r²SCAN+rVV10 gives Ag$_{2}$PbAl$_{2}$Sn$_{3}$S$_{8}$ [P2$_{1}$] a formation enthalpy of -0.69 eV per atom.
r²SCAN+U gives UTaO5 [Pbcm] a formation enthalpy of -3.34 eV per atom.
r2SCAN gives BeGeN$_{2}$ [P$\bar{4}$m2] a formation enthalpy of -0.76 eV per atom.
r2SCAN gives Ba2AgScO4 [P4/mmm] a formation enthalpy of -2.72 eV per atom.
r2SCAN predicts that MgCd$_{4}$O$_{5}$ [I4/m] has a formation enthalpy of -1.56 eV per atom.
r2SCAN predicts that Pd25Ge9 [P-3] has a formation enthalpy of -0.44 eV per atom.
HSE06 gives Mg$_{3}$B$_{2}$N$_{4}$ [P4$_{2}$/nnm] a formation enthalpy of -0.88 eV per atom.
HSEsol predicts that SrBe$_{3}$O$_{4}$ [P$\bar{6}$2c] has a formation enthalpy of -2.93 eV per atom.
r2SCAN predicts that TlTa4Sb11O32 [P1] has a formation enthalpy of -1.91 eV per atom.
r²SCAN+rVV10 predicts that La$_{6}$Co$_{11}$Ga$_{3}$ [I$\bar{4}$2m] has a formation enthalpy of -0.19 eV per atom.
r2SCAN gives Ti$_{4}$Ta$_{2}$PtAu$_{3}$C$_{4}$ [R$\bar{3}$m] a formation enthalpy of -0.75 eV per atom.
r2SCAN predicts that wurtzite GaAs [P6$_{3}$mc] has a formation enthalpy of -0.44 eV per atom. Experimentally, GaAs (F-43m) has a formation enthalpy of -17 kcal/mol (298 K).